According to DFT-r2SCAN, a (11-20) slab of YHfPt4Ga2 in No. 187 (6.4 Å film) has an E_surf of 1.6 J/m². According to DFT-r2SCAN, a (1 1 0) slab of YSc2InN4 in No. 74 (6.9 Å film) has an E_surf of 1.1 J/m². At the DFT-HSE06 level, a (1 0 1) slab of BaMg2Bi2 in No. 139 (8.8 Å film) shows an E_surf of 0.4 J/m². According to BEEF-vdW, a (1 1 0) slab of Ti3Mo2Pt in No. 123 (8.9 Å film) (remark: doubtful: it includes the strain energy of another functional's geometry) has an E_surf of 2.2 J/m². At the r2SCAN+D4 level, a (1 0 0) slab of CaLa2ThN4 in No. 139 (5.1 Å film) shows an E_surf of 0.7 J/m². At the DFT-PBEsol level, the (101) surface of L10 AuCu in P4/mmm (11.1 Å film) shows an E_surf of 1.2 J/m². At the r2SCAN+SOC level, a (11-20) slab of W2MoSiC4 in No. 156 (6.2 Å film) (remark: doubtful: the cells may differ in a second way, such as a distortion that only some of them made, so their differences needn't come from the stated change) shows an E_surf of 1.6 J/m². According to r2SCAN+D3(BJ)-ATM, a (1 1 0) slab of LaYSc2O6 in No. 31 (9.3 Å film) has an E_surf of 2.1 J/m².